Computed values

CaMgSi2O6 in the amorphous state, reaction Ca-O + H2O → Ca-OH + H-O of one molecule with one Ca-O bond, one typical site: 2.27 Å bond, attacked Ca with 6 O neighbors, leaving O with 1 Si and 2 Ca neighbors, angles to the bond 117° and 135°
functional: PBE0-D3(BJ) on r2SCAN+rVV10 geometries
remark: not checked against measurements; a learned potential made the glass; other bonds change too; the search is unsure in glasses with a metal
relative energy ΔE of the reactant complex (free gas + empty glass = 0): -0.68 eV

organosilicate glass (SiCOH) with two methyl groups to three Si (modelled as Si27C18O45H54), reaction Si-O + CH3OH → Si-OCH3 + H-O of one molecule with one Si-O bond, at one 1.62 Å bond picked as typical, with the attacked Si bonded to 4 O, and the leaving O to 2 Si at an angle of 139° to the bond
functional: r2SCAN+rVV10
remark: not checked against measurements; the glass is a bond-switching model
relative energy ΔE of the reactant complex (free gas + empty glass = 0): -0.52 eV

SiCO glass without hydrogen (carbon content 9 at.%, represented by Si42C10O64), reaction Si-O + HCl → Si-Cl + H-O of one molecule with one Si-O bond, attack at the Si of one SiO3C1 unit, 1.66 Å bond taken as typical, leaving O shared by 2 Si with a bridging angle of 129°
functional: r2SCAN+rVV10
remark: not checked against measurements; the glass is a bond-switching model
relative energy ΔE of the reactant complex (free gas + empty glass = 0): -0.44 eV

amorphous hydrogenated silicon carbonitride (a-SiCN:H) containing 39 at.% hydrogen (Si36N22C28H54 model), reaction Si-H + H2S → Si-SH + H2 of one molecule with one Si-H bond, at one 1.49 Å bond picked as typical, with the attacked Si bonded to H at 1.49, N at 1.73, N at 1.78 and C at 1.95 Å, and the leaving H to 1 Si
functional: r2SCAN+rVV10
remark: not checked against measurements; the glass is a bond-switching model
relative energy ΔE of the reactant complex (free gas + empty glass = 0): -0.46 eV

Si44N62H26 supercell representing amorphous SiN:H with 20 at% H, reaction Si-H + H2S → Si-SH + H2 of one molecule with one Si-H bond, r(Si–H) = 1.47 Å, one bond selected for low ETS, attacked Si CN = 1 (H) + 3 (N), leaving H CN = 1 (Si)
functional: r2SCAN+rVV10
remark: not checked against measurements; the glass is a bond-switching model
relative energy ΔE of the reactant complex (free gas + empty glass = 0): -0.74 eV

Si28B6P4O75 model of BPSG with three B and two P for every 14 Si, reaction Si-O + NH3 → Si-NH2 + H-O of one molecule with one Si-O bond, one bond chosen as representative, 1.61 Å long, coordination 4 O at the attacked Si and 2 Si at the leaving O, angle at that O 150°
functional: r2SCAN on r2SCAN+rVV10 geometries
remark: not checked against measurements; the glass is a bond-switching model; other bonds change too
relative energy ΔE of the reactant complex (free gas + empty glass = 0): -0.14 eV

fluorosilicate glass (SiOF) with 7 atomic percent fluorine (model composition Si36F8O68), reaction Si-O + HF → Si-F + H-O of one molecule with one Si-O bond, one bond chosen as representative, 1.62 Å long, coordination 4 O at the attacked Si and 2 Si at the leaving O, angle at that O 142°
functional: rev-vdW-DF2 on r2SCAN+rVV10 geometries
remark: not checked against measurements; the glass is a bond-switching model
relative energy ΔE of the reactant complex (free gas + empty glass = 0): -0.44 eV

phosphosilicate glass (P/Si molar ratio 0.125, simulated as Si32P4O74), reaction Si-O + HBr → Si-Br + H-O of one molecule with one Si-O bond, one bond chosen as representative, 1.62 Å long, coordination 4 O at the attacked Si and 2 Si at the leaving O, angle at that O 148°
functional: PBE0-D3(BJ) on r2SCAN+rVV10 geometries
remark: not checked against measurements; the glass is a bond-switching model
relative energy ΔE of the reactant complex (free gas + empty glass = 0): 0.95 eV